Simulation summary

| Formula | Theory | Newly formed Sc–Cl bond distance in product 1 [Å] | MBO(Sc–Cl) for the new bond in the first product | Charge on Sc in the first product from Hirshfeld population analysis [e] | d(H–Br) of the new bond in the second product [Å] | MBO of the newly formed H–Br bond in product 2 |
|---|---|---|---|---|---|---|
| the gas-phase protolysis ScBr2Cl + HCl → ScBrCl2 + HBr | ωB97X-D3(BJ) | 2.27 | 1.10 | 0.66 | 1.42 | 0.99 |